Calculations on Pb$_{3}$Se$_{2}$I$_{2}$ (C2/m) with r2SCAN+rVV10 yield a nearest neighbours (Pb–Se) of 2.90 Å and a nearest neighbours (Pb–I) of 3.23 Å.
Calculations on Hf$_{3}$V$_{8}$In intermetallic (R3m) with r2SCAN yield a magnetic moment of 0.09 μB/atom.
Calculations on scandium osmium bromide (Sc$_{12}$Os$_{3}$Br$_{16}$) (P-1) with r2SCAN+rVV10 yield a volume of 27.8 Å³/atom.
Calculations on YCrOSe2 (C2/m) with r2SCAN yield a plasma frequency of 0.41 eV, a rms Fermi velocity of 1.82 ×10⁵ m/s, a resistivity times mean free path of 680 ×10⁻¹⁶ Ω m², a lowest plasma frequency of 0.28 eV, a highest plasma frequency of 0.50 eV and a resistivity times mean free path along best axis of 548 ×10⁻¹⁶ Ω m².
With r2SCAN, we obtain for RbKCdSn intermetallic (Amm2) an electron effective mass of 0.55 m_e.
With r2SCAN+rVV10, we obtain for Ga$_{2}$GeTe$_{4}$ (I-4) a mean Bader charge (Ga) of 0.68 e, a mean Bader charge (Ge) of 0.46 e and a mean Bader charge (Te) of -0.45 e.
With r2SCAN, we obtain for GdCd$_{2}$ intermetallic (P6/mmm) a magnetisation of 1.22 T and a spin polarisation at Fermi level of 26 %.
Calculations on thallium lead cerium sulfide (Tl$_{2}$PbCeS$_{4}$) (P2/m) with r2SCAN+rVV10 shifted to the HSE06 gap yield a refractive index at 589 nm (at 31° from c) of 3.12, a refractive index at 589 nm (along b) of 3.18 and a refractive index at 589 nm (at 13° from a) of 3.25.
With HSE06, we obtain for Cr(BF$_{4}$)$_{2}$ (C2/m) a sizes of the largest moments within atomic spheres (Cr) of 3.17 μB.
Calculations on Nb$_{3}$In intermetallic (Cmcm) with r2SCAN yield a plasma frequency of 2.96 eV, a rms Fermi velocity of 3.36 ×10⁵ m/s, a resistivity times mean free path of 20.1 ×10⁻¹⁶ Ω m², a lowest plasma frequency of 2.67 eV, a highest plasma frequency of 3.30 eV and a resistivity times mean free path along best axis of 17.0 ×10⁻¹⁶ Ω m².
With r2SCAN, we obtain for KZn4AsP2 (R-3m) an energy above hull of 10 meV/atom, a cohesive energy of 2.45 eV/atom and a density of 4.41 g/cm³.
With r2SCAN+rVV10 shifted to the HSE06 gap, we obtain for cadmium technetium oxide (CdTc$_{2}$O$_{8}$) (P-3m1) an onset of direct absorption at 1 per μm of 4.74 eV, a calculated onset above band gap of 0.03 eV, an onset of direct absorption at 10 per μm of 4.76 eV, a direct absorption at 589 nm of 0.00 per μm and an efficiency of an ideal solar cell 0.5 μm thick by direct absorption of 0.0 %.